{"formula": "Al-doped wurtzite ZnO with Al on 12.5% of cation sites and charge-compensating vacancies on 6.25% of cation sites", "case": "fully relaxed, single Zn39Al6O48 SQS", "xc": "PBEsol", "remark": "not checked against measurements", "static permittivity perpendicular to c (at fixed strain)": 9.16, "static permittivity along c (at fixed strain)": 10.76}
{"formula": "wurtzite Ga0.75Sc0.25N with In on 2.08% of the cation sites", "case": "stress-free, one quasi-random Ga35Sc12InN48 cell", "xc": "HSE06", "remark": "not checked against measurements", "static permittivity perpendicular to c (at fixed strain)": 10.09, "static permittivity along c (at fixed strain)": 12.15}
{"formula": "wurtzite-structure AlN alloyed with La at 25% cation-site occupancy, La atoms filling entire columns along c", "case": "relaxed lattice, Al36La12N48 simulation cell", "xc": "r2SCAN", "static permittivity perpendicular to c (at fixed strain)": 13.69, "static permittivity along c (at fixed strain)": 14.16}
{"formula": "GaN (wurtzite), Li content 8.33% and Nb content 8.33% of cation sites", "case": "fully relaxed, single Ga40Li4Nb4N48 SQS", "xc": "LDA", "remark": "not checked against measurements", "static permittivity perpendicular to c (at fixed strain)": 11.55, "static permittivity along c (at fixed strain)": 16.44}
{"formula": "Al0.67Sc0.33N (wurtzite), Mg content 4.17% and Si content 4.17% of cation sites", "case": "fully relaxed, single Al28Sc16Si2Mg2N48 SQS", "xc": "HSE06", "static permittivity perpendicular to c (at fixed strain)": 9.30, "static permittivity along c (at fixed strain)": 12.69}
{"formula": "AlN (wurtzite), Mg content 4.17% and Ta content 2.08% of cation sites", "case": "fully relaxed, single Al45Mg2TaN48 SQS", "xc": "LDA", "static permittivity perpendicular to c (at fixed strain)": 8.29, "static permittivity along c (at fixed strain)": 10.04}
{"formula": "GaN (wurtzite), Mg content 16.7% and Ti content 16.7% of cation sites", "case": "(0001)-oriented film at -2% biaxial strain, single Ga32Mg8Ti8N48 special quasirandom structure", "xc": "PBEsol", "remark": "not checked against measurements", "static permittivity perpendicular to c (at fixed strain)": 11.09, "static permittivity along c (at fixed strain)": 12.74}
{"formula": "wurtzite-type AlN with scandium substituted on 16.7% of the cation sites", "case": "(0001)-oriented film at +3% biaxial strain, single Al40Sc8N48 special quasirandom structure", "xc": "LDA", "remark": "not checked against measurements", "static permittivity perpendicular to c (at fixed strain)": 9.43, "static permittivity along c (at fixed strain)": 13.43}